First-principles data

NiPdZn₂ (P4/mmm, no. 123) | hybrid DFT (HSE06) | lowest zone-center optical phonon frequency (negative if imaginary) 117.8 cm^-1
Al3InAs4 (P-43m), at 1.5 GPa | BLYP | lowest zone-center optical phonon frequency (negative if imaginary) 73.89 cm^-1 | optical birefringence (extraordinary minus ordinary) 0.000
CuCs₅O₂Te (P4/mmm, no. 123) | DFT (r2SCAN) | lowest zone-center optical phonon frequency (negative if imaginary) 34.58 cm^-1 | Tr(κL)/3 at 300 K 0.528 W/(m·K) | lattice thermal conductivity perpendicular to the c axis at 300 K 0.558 W/(m·K) | κL along the c axis at 300 K 0.470 W/(m·K) | direction-averaged lattice contribution to the thermal conductivity at 300 K with every element isotopically pure 0.529 W/(m·K)
AlGa₂NP₂ (I4̄m2, no. 119) | PET-OMAD-S (machine-learned potential) | lowest zone-center optical phonon frequency (negative if imaginary) 108.3 cm^-1
In₂AuAgZr₈ (C2/m, no. 12) | PET-MAD-S 1.6 (machine-learned potential) | lowest zone-center optical phonon frequency (negative if imaginary) 64.06 cm^-1
Cu₂SrO₂ (I4₁/amd, no. 141), +0.5% biaxial strain in the (001) plane | DFT (PBEsol) | lowest zone-center optical phonon frequency (negative if imaginary) 53.51 cm^-1 | Tr(κL)/3 at 300 K 2.111 W/(m·K) | lattice thermal conductivity perpendicular to the c axis at 300 K 1.975 W/(m·K) | κL along the c axis at 300 K 2.383 W/(m·K) | direction-averaged lattice contribution to the thermal conductivity at 300 K with every element isotopically pure 2.118 W/(m·K)
V2Co3 (I4/mmm), at 16 GPa | DFT (PBEsol) | lowest zone-center optical phonon frequency (negative if imaginary) 112.2 cm^-1
Rb2AsOF5 (I4mm), +1% biaxial strain in the (110) plane | DFT (PBEsol) | lowest zone-center optical phonon frequency (negative if imaginary) 38.25 cm^-1 | average ε∞ 2.116 | directionally averaged long-wavelength refractive index 1.455